{"compound": "triclinic RhSi₃P₃", "space_group": "P1, triclinic", "method": "DFT-HSE06", "theoretical energy gap [eV]": 1.29}
{"compound": "tetragonal TmCo₄B₄", "space_group": "P4₂/nmc, tetragonal", "method": "DFT-r2SCAN", "cell volume per atom [A^3/atom]": 9.4}
{"compound": "BaCaF2", "space_group": "R-3m", "method": "DFT-r2SCAN", "elastic constant C11 [GPa]": 66.4, "elastic constant C12 [GPa]": 28.4, "elastic constant C13 [GPa]": 26.3, "elastic constant C33 [GPa]": 69.4, "elastic constant C44 [GPa]": 21.1, "elastic constant C14 [GPa]": -8.5}
{"compound": "monoclinic Fr₂K(CO₃)₂", "space_group": "C2/m, monoclinic", "method": "DFT-r2SCAN", "lightness (L*)": 22, "a*": 8, "b* (CIELAB color)": -8, "CIELAB chroma C*": 11}
{"compound": "Hf2TiAl3", "space_group": "P63/mmc", "method": "DFT-r2SCAN", "size of the Ti NMR quadrupolar coupling CQ [MHz]": 20.8, "highest Ti NQR frequency [MHz]": 4.46, "Al-site Vzz [×10²¹ V/m²]": -2.12, "(Vxx − Vyy)/Vzz at the Al site": 0.65, "size of the Al NMR quadrupolar coupling CQ [MHz]": 7.53, "highest Al NQR frequency [MHz]": 2.11}
{"compound": "monoclinic KCuInCl₅", "space_group": "C2/c, monoclinic", "method": "r²SCAN+rVV10", "convex hull distance ΔE_hull [meV/atom]": 24, "E_coh [eV per atom]": 3.24, "density [g/cc]": 3.19}
{"compound": "monoclinic Ba₈In₆O₁₇", "space_group": "C2/m, monoclinic", "method": "r²SCAN shifted to the HSE06 gap", "theoretical onset–gap separation (E_onset − E_gap) [eV]": 0.57, "E_onset (direct absorption, α = 10/μm) [eV]": 4.52, "α at 589 nm (direct transitions only) [per μm]": 0.15, "ideal PCE at 0.5 μm absorber thickness (direct transitions only) [%]": 13.0}
{"compound": "hexagonal Ti₆In₂P", "space_group": "P6̄2m, hexagonal", "method": "DFT-r2SCAN", "per-atom electron population of the occupied Ti(3d) states": 2.9, "Ti 3d-band center vs. EF (occupied states) [eV]": -1.27, "per-atom electron population of the occupied In(5s) states": 1.2, "In 5s-band center vs. EF (occupied states) [eV]": -5.98, "per-atom electron population of the occupied In(5p) states": 2.7, "In 5p-band center vs. EF (occupied states) [eV]": -2.22}